Computed values

orthorhombic ordered Mo0.5W0.5Fe3 (No. 38), superlattice period 1 + 1 by TM -> electronic density of states near the Fermi level (within about 0.4 eV) 0.824 states/eV per atom, spin polarization near the Fermi level 19.78 %, maximum spin magnetic moment on a single atom 2.565 Bohr magnetons
trigonal CrMoP2 (No. 164), superlattice period 3 + 3 by HSEsol -> electronic density of states near the Fermi level (within about 0.4 eV) 0.328 states/eV per atom
orthorhombic Ta2Zn3Pt3 (No. 25), superlattice period 1 + 1 by AM05 -> electronic density of states near the Fermi level (within about 0.4 eV) 0.526 states/eV per atom
cubic HfPtCo4 (No. 216) by r²SCAN -> electronic density of states near the Fermi level (within about 0.4 eV) 1.082 states/eV per atom, spin polarization near the Fermi level -63.72 %, maximum spin magnetic moment on a single atom 1.794 Bohr magnetons
TiCo2Pt (P4/mmm) by HSE06 (remark: doubtful) -> electronic density of states near the Fermi level (within about 0.4 eV) 0.274 states/eV per atom, spin polarization near the Fermi level -60.70 %, maximum spin magnetic moment on a single atom 1.638 Bohr magnetons
HfZrAg2Sn4 (P4mm) by MVS -> electronic density of states near the Fermi level (within about 0.4 eV) 0.402 states/eV per atom
tetragonal Mn2FeIr2CoAlGa (No. 115), superlattice period 2 + 2 by PBEsol -> electronic density of states near the Fermi level (within about 0.4 eV) 0.667 states/eV per atom, spin polarization near the Fermi level 81.32 %, maximum spin magnetic moment on a single atom 2.884 Bohr magnetons
Au3Sn (Imm2) by r²SCAN -> electronic density of states near the Fermi level (within about 0.4 eV) 0.328 states/eV per atom
Ba2NiPtRu2Ge4 (P-4m2), 1 + 1 superlattice by PBEsol -> electronic density of states near the Fermi level (within about 0.4 eV) 0.428 states/eV per atom
tetragonal Fe2InS2 (No. 139) by SCAN+rVV10 -> electronic density of states near the Fermi level (within about 0.4 eV) 0.427 states/eV per atom
orthorhombic Cu10InPb (No. 47) by SOGGA -> electronic density of states near the Fermi level (within about 0.4 eV) 0.288 states/eV per atom
monoclinic Ti2W4MnCo (No. 11), superlattice period 2 + 2 by r²SCAN -> electronic density of states near the Fermi level (within about 0.4 eV) 0.593 states/eV per atom, spin polarization near the Fermi level 13.90 %, maximum spin magnetic moment on a single atom 1.492 Bohr magnetons
orthorhombic ordered TaSi0.5Ge1.5 (No. 38) by r²SCAN -> electronic density of states near the Fermi level (within about 0.4 eV) 0.263 states/eV per atom
trigonal Ir2In3 (No. 164) by optB88-vdW -> electronic density of states near the Fermi level (within about 0.4 eV) 0.572 states/eV per atom
rhombohedral W4Cr (No. 166) by r²SCAN -> electronic density of states near the Fermi level (within about 0.4 eV) 0.522 states/eV per atom
hexagonal SrAuSi (No. 187) by r²SCAN -> electronic density of states near the Fermi level (within about 0.4 eV) 0.498 states/eV per atom
orthorhombic BaPt2CuAgAu (No. 28), superlattice period 2 + 2 by r²SCAN -> electronic density of states near the Fermi level (within about 0.4 eV) 0.332 states/eV per atom
orthorhombic TiCoGe (No. 62) by PBEsol -> electronic density of states near the Fermi level (within about 0.4 eV) 0.767 states/eV per atom
cubic Hf3Sn (No. 223) by HSE06 -> electronic density of states near the Fermi level (within about 0.4 eV) 0.920 states/eV per atom
orthorhombic PdAg2Au2 (No. 59), superlattice period 2 + 2 by PBEsol (remark: doubtful) -> electronic density of states near the Fermi level (within about 0.4 eV) 0.306 states/eV per atom
tetragonal Y4Zn2MgAl (No. 123), superlattice period 2 + 2 by PBEsol -> electronic density of states near the Fermi level (within about 0.4 eV) 0.790 states/eV per atom
tetragonal SrRhO (No. 131) by PBEsol -> electronic density of states near the Fermi level (within about 0.4 eV) 0.645 states/eV per atom
orthorhombic Ni3Sn (No. 59) by r²SCAN -> electronic density of states near the Fermi level (within about 0.4 eV) 0.841 states/eV per atom
tetragonal ScCu2Ag2Sn (No. 115), superlattice period 2 + 2 by rMS-RPBEl -> electronic density of states near the Fermi level (within about 0.4 eV) 0.406 states/eV per atom